| crystal | system | method | remark | energy gain on capture of a free H atom (positive if bound), Fermi level at the a-InGaZnO4 valence band maximum [eV] | binding energy with respect to atomic H (positive = exothermic binding) at EF = EV + Eg/2 of amorphous InGaZnO4 [eV] |
|---|---|---|---|---|---|
| an O vacancy with added H near the interface of amorphous SiO2 on amorphous InGaZnO4 | 6.4 Å into the amorphous InGaZnO4 from interface 1 | HISS | one site in one model; a nearby site is lower; a lower state of another sort isn't counted; a lower structure may be missing; the passivant doesn't stay bonded at the defect; includes a wider rearrangement of the stack; an unsure charge correction; not checked against measurements | 6.95 | 5.17 |